MoCuNi2 (Pmm2, no. 25) was studied in DFT-r2SCAN, where its density of states within about 0.2 eV of the Fermi level equals 0.959 states/eV per atom, its mean Fermi velocity equals 2.862 10⁵ m/s, its Drude plasma energy (mean over directions) equals 4.928 eV and its resistivity times mean free path, ρλ (mean over directions) equals 7.644 10⁻¹⁶ Ω m². Within SOGGA, Y3PdZn2 (P-3m1, no. 164) is found to have a density of states within about 0.2 eV of the Fermi level of 0.572 states/eV per atom. B2 VRu (Pm-3m) (+3% biaxial strain in the (110) plane, other dimensions held) was studied in rev-vdW-DF2, where its density of states within about 0.2 eV of the Fermi level equals 1.907 states/eV per atom, its mean Fermi velocity equals 2.627 10⁵ m/s, its energy relative to the unstrained cell equals 40.02 meV/atom and its mean in-plane stress, positive in tension equals 14.94 GPa. Co2NiAl (P4/mmm, no. 123) (at a pressure of 6 GPa) was studied in WC, where its density of states within about 0.2 eV of the Fermi level equals 1.173 states/eV per atom, its mean Fermi velocity equals 1.927 10⁵ m/s, its spin polarisation near the Fermi level equals -70.89 % and its largest spin moment on one atom equals 1.333 μB. TiGe (Pnma) was studied in DFT (LDA), where its density of states within about 0.2 eV of the Fermi level equals 0.295 states/eV per atom. Au3Zn (P4/mmm, no. 123) was studied in DFT-r2SCAN, where its density of states within about 0.2 eV of the Fermi level equals 0.268 states/eV per atom, its mean Fermi velocity equals 11.61 10⁵ m/s, its Drude plasma energy (mean over directions) equals 8.540 eV, its Drude plasma energy (in the basal plane) equals 8.607 eV, its Drude plasma energy (along c) equals 8.405 eV and its resistivity times mean free path, ρλ (mean over directions) equals 9.063 10⁻¹⁶ Ω m². SrZnPdGe2 (I-4m2, no. 119) (same cell size and shape as SrMgPdGe2) was studied in BLYP, where its density of states within about 0.2 eV of the Fermi level equals 0.419 states/eV per atom. CoPdAgIn (Pmmm) (+4.5% shear strain between [001] and [010]) was studied in DFT-r2SCAN, where its density of states within about 0.2 eV of the Fermi level equals 0.378 states/eV per atom, its mean Fermi velocity equals 6.052 10⁵ m/s, its spin polarisation near the Fermi level equals -7.70 %, its largest spin moment on one atom equals 1.924 μB, its energy relative to the unstrained cell equals 4.808 meV/atom and its shear stress equals 2.244 GPa.